Computed values

When planar layered-hexagonal BeO, constrained flat (at its own relaxed lattice constants) is calculated with r²SCAN+rVV10, the average Bader charge of Be is 1.76 e and the average Bader charge of O is -1.76 e.